{"formula": "gas-phase ion-pair formation e⁻ + iPrOH → OiPr⁺ (rearranged) + H⁻ + e⁻", "case": "parent molecule: isopropanol", "xc": "B2GP-PLYP-D3(BJ)//ωB97X-D3(BJ)", "remark": "not checked against measurements", "thermochemical threshold at 0 K [eV]": 9.48}
{"formula": "amorphous InGaZnO4 of low density (5.24 g/cm³)", "case": "In atom (bonded to 6 O; 3.88 Å from the defect) at interstitial H (charge +1; as a hydroxyl; nearest metals Zn at 2.5 Å, Zn at 2.6 Å, Zn at 2.6 Å, In at 2.7 Å and In at 3.2 Å)", "xc": "r²SCAN", "remark": "such values missed their lab check, which had only other elements; a learned potential made the glass; includes a lasting rearrangement of the glass", "¹¹⁵In C_Q [MHz]": 295, "ηQ": 0.54}